First-principles data

Compound, Symmetry, System, Theory, Remark, Result
gillardite (H6Cu3NiO6Cl2), -, "neutral H self-interstitial, periodic cell with 36 atoms", GGA-PBEsol, -, greatest distance moved by any host atom 1.248 Å
Cu5 Pt7, "P4mm, No. 99", -, HSE06 hybrid DFT, doubtful: it includes the strain energy of another functional's geometry, formation energy per atom -0.13 eV atom⁻¹
Al1 Ba2, "P-62m, No. 189", "(10-10) surface, thickness t = 22.7 Å", HSE06 hybrid DFT, -, D(E) averaged from about 0.2 eV below to about 0.2 eV above EF 0.896 states/eV per atom
tetragonal antiperovskite Li2HOCl, -, -, HSE06+D3(BJ), -, theoretical energy gap 7.10 eV
Bi4 Ga1 In3, "P-43m, No. 215", -, r2SCAN+SOC, -, D(E) averaged from about 0.4 eV below to about 0.4 eV above EF 0.396 states/eV per atom
Pt1 Se1 Te1, "P21/m, No. 11", "(010) surface, thickness t = 7.8 Å", GGA-PBEsol, doubtful, D(E) averaged from about 0.2 eV below to about 0.2 eV above EF 0.599 states/eV per atom
RuBiAs, P21/c, "(010) surface, 9.7 Å film", r2SCAN+SOC, doubtful: it includes the strain energy of another functional's geometry, surface energy σ 0.89 J/m2
Mg3 Si2, "P43212, No. 96", "(100) surface, thickness t = 5.2 Å", HSE06 hybrid DFT, -, work function Φ 3.80 eV
Ta3 V8 Zr1, "P3m1, No. 156", "neutral vanadium vacancy (site 3 of 4), periodic cell with 36 atoms", HISS, -, D(E) averaged from about 0.4 eV below to about 0.4 eV above EF 0.771 states/eV per atom
Pd1 Se2, -, "film, in (11-20) orientation,, thickness ≈ 8 Å, Sn substituted for the outermost Pd", r2SCAN meta-GGA, doubtful, work function Φ 4.25 eV
H2 Li1 N1, "C2/c, No. 15", "freestanding sheet, thickness 1 layer", evGW0@r2SCAN, doubtful, theoretical energy gap 6.67 eV
Ge1 Ti1 V1, "Pnma, No. 62", -, PET-MAD-S 1.6 (machine-learned potential), without LO-TO splitting, highest Γ-point phonon frequency 347 1/cm
Ge1 Si1 Sn2, "P-6m2, No. 187", "Sb at the Si position, substituted fraction x = 1/8", HSE06 hybrid DFT, doubtful, D(E) averaged from about 0.4 eV below to about 0.4 eV above EF 0.167 states/eV per atom
Sc5SnSe4, I4/m, -, WC, -, D(E) averaged from about 0.4 eV below to about 0.4 eV above EF 0.538 states/eV per atom
Ga1 Ni2 Y2, "Immm, No. 71", "(010) surface, thickness t = 7.9 Å", HSE06 hybrid DFT, doubtful: it includes the strain energy of another functional's geometry, surface energy σ 1.39 J/m2
Al1 B1 Ni3 Y1, "P6/mmm, No. 191", "neutral Al-on-Y antisite (next to 6 B, 12 Ni and 2 Y), 36-atom cell, chemical potentials of the pure elements", r2SCAN meta-GGA, -, defect formation enthalpy ΔHf 1.54 eV
HfTi2AlN, Cmcm, "(110) surface, 8.9 Å film", SG4, -, theoretical energy gap 0.00 eV
C4 Nb1 Ta4 Ti3, "P3m1, No. 156", "neutral Ti-on-Ta antisite (site 3 of 4), 48-atom cell, chemical potentials of the pure elements", GGA-PBEsol, -, defect formation enthalpy ΔHf -0.14 eV
K4PbF6, R-3c, "neutral K vacancy (8-fold site), 44-atom cell, from the pure elements", DFT-LDA, doubtful: it includes the strain energy of another functional's geometry, defect formation enthalpy ΔHf 4.16 eV
Al4 W1, "Cm, No. 8", "Na at the W position (11-fold site), substituted fraction x = 1/6", GGA-PBEsol, -, D(E) averaged from about 0.4 eV below to about 0.4 eV above EF 0.268 states/eV per atom
D019 WIr3, P63/mmc, "Cd substituting for W, 1 in 6", PET-OMat-S (machine-learned potential), -, substitution energy 1.92 eV
Hf2AlN MAX phase, P63/mmc, "(11-20) surface, 7.9 Å film", r2SCAN meta-GGA, -, work function Φ 3.28 eV
monazite-type LaAsO4, "P21/c, No. 14", "Ge at the As position, substituted fraction x = 1/4", r2SCAN meta-GGA, doubtful: two programs disagree under PBEsol, substitution energy 1.54 eV
Ni2GeO4, Fd-3m, "Cr substituting for Ge, 1 in 4", TASK, -, net spin magnetisation per cell 18 Bohr magnetons; maximum site-projected spin moment 2.317 Bohr magnetons